monoclinic Bi₄B₆O₁₅ [#15] was studied in r2SCAN+rVV10, where its volume equals 10.2 Å³/atom. CdZn3Te4 [R3m] was studied in r2SCAN+rVV10, where its volume equals 29.7 Å³/atom. Within r²SCAN, orthorhombic CuYBaSe₃ [#63] is found to have a volume of 25.9 Å³/atom. Hf2TcOs [Fm-3m] was studied in r²SCAN, where its volume equals 17.1 Å³/atom.